Simulation summary

[r²SCAN] (100)-oriented tetragonal Cu5AgNi surface (space group #107), 3.9 Å thick layer (remark: doubtful): work function = 4.3 eV
[PBEsol] tetragonal Al2SSe2 (space group #109), neutral aluminum vacancy (V_Al), 30-atom cell, μi = μi(pure element): defect formation energy = 3.4 eV
[PET-OMAD-S+D3(BJ) (machine-learned potential)] orthorhombic ordered HfS0.5Se1.5 (space group #31): volume = 22 Å³ per atom
[HSE06] MnTe2 (space group Pa-3), (001) surface, 12.6 Å film (remark: doubtful: this k-mesh is coarse for a metal): work function = 4.6 eV
[rev-vdW-DF2+U] HoVO4 (space group I41/amd), (100) surface, 7.1 Å film: net moment = 0.7 μB per atom
[PBEsol] K2H6CoP2O8 (space group C2/m), N substituting for O (2-fold site), 1 in 16: net spin moment of the cell = 5 μB, largest spin moment on one atom = 2.640 μB
[HSE06] Ti2Ga3 (space group P4/m), (110) surface, 8.8 Å film: work function = 3.7 eV
[optPBE-vdW] zinc blende beryllium monosulfide (space group #216), substitutional silicon impurity at the beryllium site (Si_Be), substitution level 1/27: computed widest gap near the Fermi level = 1.977 eV, computed gap between filled and empty levels = 0.568 eV [experiment: undoped BeS (F-43m): band gap = 5.5 eV]